Calculated properties

Compound  Space group  Case  Functional  Volume [Å^3/atom]
Se4Te3  C2/m  at 1.5 GPa  vdW-DF3-opt2  28.4
Ni2TiZn  P4/mmm  -  HSE06 hybrid DFT  12.6
As4Ga4In3Sb3  R3m  -  r2SCAN meta-GGA  27.8
O6Pb2SnZr  Pmm2  +2% biaxial strain in the (001) plane  DFT (PBEsol)  14.4